DFT results

formula & case & method & remark & result \\
\hline
α-cristobalite SiO2(101) with 4.9 single silanols per nm² & reaction O-H* + SiH(NMe2)3 → O-Si(NMe2)3* + H2 (first ligand exchange), 1.63 nm² cell & transition-state theory on rev-vdW-DF2//r2SCAN+rVV10 & r2SCAN+rVV10 missed its lab check on barriers & common logarithm of the rate constant in s⁻¹ for the adsorbed reactant to cross the barrier at 100 °C -9.3; common logarithm of the rate constant in s⁻¹ for the adsorbed reactant to cross the barrier at 200 °C -4.5; common logarithm of the rate constant in s⁻¹ for the adsorbed reactant to cross the barrier at 300 °C -1.4; common logarithm of the rate constant in s⁻¹ for the adsorbed reactant to cross the barrier at 400 °C 0.7 \\
otherwise H-saturated Si(001)-2×1 with in-plane strain ε∥ = +1.5% & reaction Cl* + H* → HCl(g) (recombinative desorption; both atoms leave one Si atom) with both atoms from the first of two neighbouring top atoms that aren't dimerised (SiH-Cl and SiH-H), 2.44 nm² cell & transition-state theory on RPBE//r2SCAN+rVV10 & r2SCAN+rVV10 missed its lab check on barriers & log10 of the rate constant in s⁻¹ at 400 °C -3.3; log10 of the rate constant in s⁻¹ at 600 °C 0.7; log10 of the rate constant in s⁻¹ at 800 °C 3.2; log10 of the rate constant in s⁻¹ at 1000 °C 4.9 \\
clean Si(001)-(2×1) with a single substitutional Ge in the top layer, at the nearest equivalent site not directly bonded to the reaction site & reaction SiH3CH3(g) → SiH2CH3* + H* (dissociative adsorption) at the two atoms of one dimer (bare Si and bare Si), 2.36 nm² cell & transition-state theory on HSE06-D3(BJ)//r2SCAN+rVV10 & r2SCAN+rVV10 missed its lab check on barriers & common logarithm of the rate constant in s⁻¹ for the adsorbed reactant to cross the barrier at 800 °C 10.6; common logarithm of the rate constant in s⁻¹ for the adsorbed reactant to cross the barrier at 1000 °C 10.9 \\